DFT results

tetragonal As4 Au1 La2 Ni3 in #115, neutral Ni(La), 30-atom cell
functional: r²SCAN
mean outward NN displacement Δr around the defect: -0.031 Å
max. displacement of host atoms: 0.733 Å